## MnSe2O5 in C2/c
r2SCAN+U results
mean on site force constant (Mn): 125 N/m
mean on site force constant (Se): 518 N/m
mean on site force constant (O): 217 N/m

## Ga2SrS4 in Cccm
r²SCAN results
mean on site force constant (Sr): 59 N/m
mean on site force constant (Ga): 191 N/m
mean on site force constant (S): 135 N/m

## MnCu3Se4 in P-43m
r²SCAN results
mean on site force constant (Cu): 85 N/m
mean on site force constant (Mn): 178 N/m
mean on site force constant (Se): 119 N/m

## Y2TeO6 in P2_12_12_1
r²SCAN results
mean on site force constant (Y): 223 N/m
mean on site force constant (Te): 773 N/m
mean on site force constant (O): 222 N/m